Calculated properties

| crystal | symmetry | system | method | remark | result |
|---|---|---|---|---|---|
| tetragonal Hg$_2$SeS | P$\bar{4}$m2 | - | r²SCAN | - | highest zone-centre vibration of the computed cell 250.3 cm⁻¹; energy of mixing from HgSe and HgS in the F-43m structure 4.844 meV/atom |
| zinc aluminate spinel | - | - | GGA-PBEsol | - | highest zone-centre vibration of the computed cell 751.4 cm⁻¹ |
| trigonal ZnBe$_5$O$_6$ | P31m | - | GGA-PBEsol | - | highest zone-centre vibration of the computed cell 825.2 cm⁻¹; energy of mixing from BeO and ZnO in the P63mc structure 35.91 meV/atom |
| Sr3La4O9 | R3 | - | r²SCAN | - | highest zone-centre vibration of the computed cell 598.3 cm⁻¹ |
| monoclinic Ga$_3$AlN$_3$P | Cm | - | r²SCAN | - | highest zone-centre vibration of the computed cell 606.3 cm⁻¹; energy of mixing from Ga4N3P and Al4N3P in the Cm structure -4.174 meV/atom |
| orthorhombic VNbO$_5$ | Ama2 | - | r²SCAN | doubtful: the cells may differ in a second way, such as a distortion that only some of them made, so their differences needn't come from the stated change | highest zone-centre vibration of the computed cell 1053 cm⁻¹ |
| tetragonal Y$_2$AsN | P4/mmm | - | vdW-DF2 | - | highest zone-centre vibration of the computed cell 267.1 cm⁻¹ |
| CsBiS2 | R3m | - | GGA-PBEsol | - | highest zone-centre vibration of the computed cell 248.5 cm⁻¹ |
| Hg6SeS5 | P1 | - | rVV10 | - | highest zone-centre vibration of the computed cell 315.9 cm⁻¹; energy of mixing from HgSe and HgS in the P3221 structure 3.197 meV/atom |
| orthorhombic SnMn$_2$Si | Cmmm | - | MACE-MPA-0 (machine-learned potential) | doubtful: it relaxed to a cell whose proportions differ from the given one's by over 8% | highest zone-centre vibration of the computed cell 258.1 cm⁻¹ |
| tetragonal TiHf$_2$SiO$_8$ | I$\bar{4}$m2 | - | GGA-PBEsol | - | highest zone-centre vibration of the computed cell 962.3 cm⁻¹; energy of mixing from HfSiO4 and HfTiO4 in the I41/amd structure 9.638 meV/atom |
| tetragonal Re$_3$CuV$_4$As$_4$ | I4mm | - | PET-MAD-S 1.6 (machine-learned potential) | - | highest zone-centre vibration of the computed cell 352.4 cm⁻¹ |
| orthorhombic GaAlCO | Pmm2 | - | HISS | - | highest zone-centre vibration of the computed cell 856.4 cm⁻¹; energy of mixing from Al2CO and Ga2CO in the P-4m2 structure -11.25 meV/atom |
| rhombohedral NbSe$_2$H | R3m | - | HSE06+D3 | - | highest zone-centre vibration of the computed cell 1339 cm⁻¹ |
| trigonal TiLiNaF$_6$ | P312 | - | r2SCAN+D3(BJ)-ATM | - | highest zone-centre vibration of the computed cell 606.9 cm⁻¹; energy of mixing from Li2TiF6 and Na2TiF6 in the P-31m structure 15.47 meV/atom |
| triclinic Zr$_3$HfSb$_2$ | P1 | - | GGA-PBEsol | doubtful: differences from other cells or methods may come from unequal k-meshes, smearings or other settings | highest zone-centre vibration of the computed cell 264.1 cm⁻¹ |
| monoclinic CrY$_2$N$_3$ | C2/m | - | PET-OMat-S (machine-learned potential) | - | highest zone-centre vibration of the computed cell 677.4 cm⁻¹ |
| normal spinel magnesium aluminium oxide | - | - | r²SCAN | - | highest zone-centre vibration of the computed cell 769.6 cm⁻¹ |
| tetragonal tungstic oxide | P4/ncc | +1% biaxial strain in the (001) plane | r²SCAN | - | highest zone-centre vibration of the computed cell 1076 cm⁻¹; energy relative to the unstrained cell 1.416 meV/atom; mean in-plane stress, positive in tension 1.610 GPa |
| orthorhombic Cd$_2$ZnMn$_6$V$_3$ | Cmmm | - | SevenNet-0 (machine-learned potential) | doubtful: it relaxed to a cell whose proportions differ from the given one's by over 8% | highest zone-centre vibration of the computed cell 253.6 cm⁻¹; energy of mixing from VMn2Zn and VMn2Cd in the P4/mmm structure 19.25 meV/atom |
| Co2PtNiAl2 | P-4m2 | - | PET-OMat-S (machine-learned potential) | - | highest zone-centre vibration of the computed cell 398.4 cm⁻¹ |
| AlInSe2 | Cm | - | GGA-PBEsol | - | highest zone-centre vibration of the computed cell 342.3 cm⁻¹ |
| hexagonal BiInTi$_6$ | P$\bar{6}$m2 | - | PET-MAD-S 1.6 (machine-learned potential) | - | highest zone-centre vibration of the computed cell 275.0 cm⁻¹ |
| orthorhombic Zn$_2$In$_2$Ca | Fmmm | - | PET-OMAD-S (machine-learned potential) | - | highest zone-centre vibration of the computed cell 238.7 cm⁻¹ |